{"formula": "P on the Si site of a Si dangling bond with back bonds to two C and one N, near the interface of nitrided SiO2 on (11-20) 4H-SiC", "case": "site 0.7 Å into 4H-SiC from slab interface 1", "xc": "HISS", "remark": "one site in one model; not checked against measurements", "passivation reaction energy (negative if exothermic) exchanging atoms with black P and Si (Fermi level at mid-gap of 4H-SiC) [eV]": 0.02}
{"formula": "Si dangling bond (backed by one Ge, one O and one Si) with P in place of the Si near the interface of HfO2/SiO2 on Si0.5Ge0.5(001) strained to Si", "case": "0.4 Å inside Si0.5Ge0.5 from its lower (001) interface with SiO2 (interface 4)", "xc": "HSE", "remark": "one site in one model; not checked against measurements", "passivation reaction energy (negative if exothermic) exchanging atoms with black P and Si (Fermi level at mid-gap of Si0.5Ge0.5) [eV]": -0.41}